compound, case, functional, remark, E_onset(with defect) − E_onset(without defect) for the same atom's O K-edge absorption [eV], O K-edge absorption centroid shift relative to the same atom without the defect [eV]
amorphous InGaZnO₄, "O atom (neighbours Ga at 1.85 Å (which has 4 O), In at 2.09 Å (5 O), In at 2.23 Å (5 O); 2.83 Å from the defect) at an O vacancy (charge +2; the missing O was bonded to 3 In and 1 Ga; nearest metals In at 2.2 Å, Ga at 2.2 Å, In at 2.4 Å, In at 2.9 Å and Zn at 3.5 Å)", LAK with a full core hole on r2SCAN geometries, such values missed their lab check; a learned potential made the glass, -0.15, 0.18